Calculated properties

Within r²SCAN, Pd2MoO6 [P42/mnm, tetragonal] is found to have a basal-plane hole effective mass of 1.7 m_0 and a c-axis hole mass mh,c of 4.5 m_0.